| formula | symmetry | system | measured | functional | remark | result |
|---|---|---|---|---|---|---|
| erbium lutetium nickel iodide (ErLuNi2I) | P63mc | - | - | r²SCAN | 4f moments left out | largest atomic moment 0.10 μB; magnetisation 0.02 T; size of the spin polarisation at Fermi level 21 % |
| Ni-Cu-Al compound NiCuAl4 | P4/mmm | - | - | r²SCAN | - | density 4.15 g/cm³; energy above competing phases 40 meV/atom; cohesive energy 4.16 eV/atom; states at Fermi level 0.35 per eV per atom |
| Mg-Cu-In compound Mg3Cu4In2 | R-3m | - | - | r²SCAN | - | formation energy -0.08 eV per atom |
| UAl4 | Imma | interstitial H | - | r²SCAN | - | binding energy of one added H atom -0.11 eV; volume that one added H atom takes up 1.4 Å³; change of the cell's net moment with one H atom added 0.07 μB |
| Eu2O2I | I4/mmm | - | - | r²SCAN | - | volume 22.8 Å³ per atom |
| Nb3V2GeSi2 | Cmcm | - | - | r²SCAN | - | volume 14.9 Å³ per atom |
| Y3PtTeI2 | R3m | - | - | optB86b-vdW | - | formation energy -1.33 eV per atom |
| rubidium copper sulfide (Rb3Cu8S6) | C2/m | - | - | PBE | - | density 4.71 g/cm³; energy above competing phases 53 meV/atom; cohesive energy 3.37 eV/atom; states at Fermi level 0.36 per eV per atom |
| CaSeO4 (calcium selenate) | Cmce | - | CaSeO4 (tetragonal, I41/a): density = 3.93 g/cm³ | r²SCAN | - | density 3.67 g/cm³; energy above competing phases -112 meV/atom; cohesive energy 4.48 eV/atom |
| GaAs containing 10^17.8 Be atoms/cm³, grown at 850 °C and anion richness 1 (0 = anion-poor, 1 = anion-rich) | - | - | - | Our DFT code (r²SCAN) | in holes, at the solubility limit | log10 of the doping limit per cm³ 20.10 |
| ThI2F2 | R-3m | - | - | r²SCAN+rVV10 | - | density 5.91 g/cm³; energy above competing phases 70 meV/atom; cohesive energy 5.06 eV/atom |
| dysprosium hydride (Dy8H) | P-3m1 | - | - | r²SCAN | - | density 8.45 g/cm³; states at Fermi level 1.113 per eV per atom |
| Tl3SbTeSe2 | P212121 | - | - | HSE06+D3 | - | net magnetic moment 0.00 μB per atom |
| ZrSiTe (zirconium silicon telluride) | P4/nmm | - | - | optB88-vdW | - | formation energy -0.80 eV per atom |
| MoC on 2.8 nm HfO2 and 0.4 nm SiO2 | - | - | - | Our DFT code (LDA) | - | threshold voltage 0.0528 V; log10 of the gate leakage -5.46 A/cm²; effective work function 4.26 eV; work of separation 2.26 J/m² |
| CsSrRh4Ge4 | P4/mmm | - | - | r²SCAN | - | net magnetic moment 0.00 μB per atom |
| GaP:Zn ([Zn] = 1×10¹³ cm⁻³, ε = +0.45%) | - | - | - | VASP (r²SCAN) | the next with an even envelope | splitting to the next level 26.0 meV |
| Cs-Pd-Pb compound CsPd5Pb3 | P4/mmm | - | - | r²SCAN | - | net magnetic moment 0.00 μB per atom |
| BPS4 (boron thiophosphate) | I-4 | - | - | r²SCAN+rVV10 | - | formation energy -0.36 eV per atom |
| Sr-Pt-In compound Sr2Pt2In | Immm | (112) facet | - | PBE | - | surface energy 0.61 J/m² |
| CdSnO3 (cadmium metastannate) | Pnma | (001) facet | - | band alignment in G0W0 (on r²SCAN's bands) | - | ionisation energy by G0W0 7.56 eV; electron affinity by G0W0 at the most stable face 4.66 eV |
| barium nickel nitride (BaNiN) | Pbcm | - | - | r²SCAN | - | density 5.75 g/cm³; energy above competing phases -48 meV/atom; cohesive energy 4.42 eV/atom; states at Fermi level 0.06 per eV per atom |
| Si: the Si(001) surface with 1 Al, 2 O and 1 H added, structure 709ccd | - | - | - | r²SCAN | - | energy from the start -0.10 eV |
| dysprosium nickel boride (DyNi2B2) | C2/c | - | - | r²SCAN | 4f moments left out | net magnetic moment 0.00 μB per atom |